We ran r²SCAN on orthorhombic SbO(AsO4) (space group P212121) and found that its magnetic moment is 0.00 Bohr magnetons per atom.